Computed values

A neutral Te vacancy (site 3 of 4) in Cd5ZnS2Te4 (space group P3m1) (48-atom cell) was studied in DD-PBE0, where its calculated widest gap in the density of states around E_F equals 1.114 eV and its calculated E_LUMO − E_HOMO equals 1.114 eV. Within HSE06 hybrid DFT, LaNbMnGe2 (space group I-4m2, no. 119) is found to have a net spin moment of 0.59 Bohr magnetons per atom. BaSrAgSb (space group F-43m, no. 216) was studied in r2SCAN meta-GGA, where its calculated E_gap equals 0.37 eV. Within rev-vdW-DF2, Sc_Ta (next to 4 Nb and 4 Ta) in ordered Ta0.6Nb0.4 (space group I4/mmm, no. 139) (site fraction 1/15) is found to have a N(E) within ~0.4 eV of E_F of 1.389 states/eV per atom.